Calculated properties

[HSE] SrNi2Ga2, (001) film, thickness ≈ 9 Å, indices referred to the ordered cell, Pt substituted for the outermost Ni: density of states within about 0.2 eV of the Fermi energy = 0.364 states/eV per atom
[HSE] Y2CoMnO6 (P21/c), (010) surface, 8.3 Å film: density of states within about 0.2 eV of the Fermi energy = 0.099 states/eV per atom, spin polarization around the Fermi energy = 100 %, largest single-site spin moment (m_max) = 3.308 μB
[r²SCAN] Mg6Ga5Al (001) surface (Immm), 6.4 Å thick layer (remark: doubtful): density of states within about 0.2 eV of the Fermi energy = 0.312 states/eV per atom
[LDA] Sc3CoIn3Ge2 (P-62m): density of states within about 0.2 eV of the Fermi energy = 0.386 states/eV per atom
[r²SCAN] MoNi2Si2 (P4/mbm), (100) surface, 6.7 Å film: density of states within about 0.2 eV of the Fermi energy = 0.580 states/eV per atom
[HSE] Pd4Au3Sn2 (001) surface (C2/m), 8.4 Å thick layer: density of states within about 0.2 eV of the Fermi energy = 0.363 states/eV per atom
[vdW-DF] IrCo2Ga (F-43m), (110) surface, 4.1 Å film: density of states within about 0.2 eV of the Fermi energy = 1.296 states/eV per atom, largest single-site spin moment (m_max) = 1.882 μB
[HISS] Ir5Rh4 (001) surface (Immm), 22.8 Å thick layer: density of states within about 0.2 eV of the Fermi energy = 0.795 states/eV per atom
[rev-vdW-DF2] Ti4MoIr5 (P4/mmm): density of states within about 0.2 eV of the Fermi energy = 0.956 states/eV per atom
[r²SCAN] SrPdZnGa2 (I-4m2): density of states within about 0.2 eV of the Fermi energy = 0.499 states/eV per atom
[GGA-PBEsol] RuRh3 (100) surface (I4/mmm), 5.7 Å thick layer (remark: doubtful): density of states within about 0.2 eV of the Fermi energy = 1.467 states/eV per atom
[LDA] V10Mo (C2/m), (100) surface, 15.9 Å film: density of states within about 0.2 eV of the Fermi energy = 1.407 states/eV per atom
[GGA-PBEsol] Sc5BiSe4 (Immm): density of states within about 0.2 eV of the Fermi energy = 0.548 states/eV per atom, G_Hill = 41.24 GPa, isotropic Young's modulus in the Voigt–Reuss–Hill (VRH) scheme = 106.2 GPa, Poisson's ratio ν_H in the Hill approximation = 0.288, v_L (polycrystal) = 4.825 km s⁻¹, aggregate shear-wave velocity V_S = 2.634 km s⁻¹
[GGA-PBEsol] MgRhSi2 (010) surface (Cmcm), 8.9 Å thick layer: density of states within about 0.2 eV of the Fermi energy = 0.342 states/eV per atom
[GGA-PBEsol] Rh2Co, (0001) film, roughly 13 Å in thickness, a {111} face of the cubic parent, outermost rhodium substituted with iridium: density of states within about 0.2 eV of the Fermi energy = 1.273 states/eV per atom, spin polarization around the Fermi energy = -21.40 %, largest single-site spin moment (m_max) = 1.747 μB
[HSE] BaBi3 (311) surface (Pm-3m), 9.1 Å thick layer (remark: doubtful): density of states within about 0.2 eV of the Fermi energy = 0.341 states/eV per atom
[vdW-DF-C09] Mg4ZnGa (110) surface (P4/mmm), 4.6 Å thick layer: density of states within about 0.2 eV of the Fermi energy = 0.349 states/eV per atom
[HSE] MoIr2, (001) film, thickness ≈ 11 Å, indexed as {0001} in the underlying hexagonal cell, Ni substituted for the outermost Ir: density of states within about 0.2 eV of the Fermi energy = 0.636 states/eV per atom
[vdW-DF] Nb5Ge (Cmmm): density of states within about 0.2 eV of the Fermi energy = 0.841 states/eV per atom
[r²SCAN] Mg3VRh4 (P4/mmm), (110) surface, 4.3 Å film: density of states within about 0.2 eV of the Fermi energy = 0.656 states/eV per atom, spin polarization around the Fermi energy = 11.87 %, largest single-site spin moment (m_max) = 0.400 μB
[r²SCAN] CaNiCN (100) surface (P4/nmm), 6.8 Å thick layer (remark: doubtful: the average over energy may be far from the value at the Fermi level itself, and can even change the other way): density of states within about 0.2 eV of the Fermi energy = 0.403 states/eV per atom
[GGA-PBEsol] Au4Ag3 (110) surface (Immm), 11.7 Å thick layer: density of states within about 0.2 eV of the Fermi energy = 0.291 states/eV per atom
[GGA-PBEsol] V5Si (Cmmm), (100) surface, 4.1 Å film: density of states within about 0.2 eV of the Fermi energy = 1.313 states/eV per atom
[HSE] MgYbGa4 (11-20) surface (P-6m2), 4.4 Å thick layer: density of states within about 0.2 eV of the Fermi energy = 0.462 states/eV per atom
[GGA-PBEsol] Sc4PdNi2Zn (10-10) surface (R-3m), 3.9 Å thick layer: density of states within about 0.2 eV of the Fermi energy = 0.843 states/eV per atom
[GGA-PBEsol] Mg3Ga (11-20) surface (P-6m2), 7.9 Å thick layer (remark: doubtful): density of states within about 0.2 eV of the Fermi energy = 0.372 states/eV per atom
[r²SCAN+rVV10] Yb3Co (Pnma), (100) surface, 14.3 Å film: density of states within about 0.2 eV of the Fermi energy = 7.489 states/eV per atom
[r²SCAN] Au3Sb2 (Pbam), (010) surface, 16.8 Å film (remark: doubtful): density of states within about 0.2 eV of the Fermi energy = 0.383 states/eV per atom
[v2-sregTM] La2Pd2Sn, (100) film, around 12 Å in thickness, indices relative to the ordered structure's axes: density of states within about 0.2 eV of the Fermi energy = 0.555 states/eV per atom
[HSE] Nb4Mo (I4/m), (110) surface, 20.6 Å film: density of states within about 0.2 eV of the Fermi energy = 0.880 states/eV per atom
[HSE12s] WTiSi2C4 (P3m1), (11-20) surface, 7.9 Å film: density of states within about 0.2 eV of the Fermi energy = 0.227 states/eV per atom
[r²SCAN+D3(BJ)-ATM+SOC] BaZn3Ga (I4mm): density of states within about 0.2 eV of the Fermi energy = 0.525 states/eV per atom